Calculated properties

amorphous InGaZnO4 (cooled at 3 K/ps), O atom (bonded to 1 In and 3 Ga; 2.95 Å from the defect) at interstitial H (charge -1; as H on metal; nearest metals Ga at 1.6 Å, In at 2.1 Å, Zn at 2.6 Å, Zn at 3.2 Å and Zn at 3.3 Å) / LAK on r²SCAN geometries (remark: such values missed their lab check; a learned potential made the glass; usually not the lowest form at this charge; includes a lasting rearrangement of the glass) / ¹⁷O quadrupole coupling C_Q (eQV_zz/h): -3.31 MHz